Computed values

[HSE06 on r2SCAN geometries] amorphous In-Ga-Zn oxide (In:Ga:Zn = 2:1:3), In atom (with a share of the trapped electrons; neighbours O at 2.15, 2.22, 2.23 and 2.39 Å; nearest metal Zn at 2.69 Å; 3.71 Å from the defect) at an O vacancy (charge 0; the missing O was bonded to 3 In and 1 Zn; nearest metals In at 2.2 Å, In at 2.3 Å, Zn at 2.4 Å, Zn at 3.2 Å and Zn at 3.2 Å) (remark: such values missed their lab check, which had only other elements; a learned potential made the glass; it may ionize in a larger cell; includes a lasting rearrangement of the glass): ¹¹⁵In nuclear quadrupole coupling constant (C_Q) = -268 MHz, ηQ = 0.67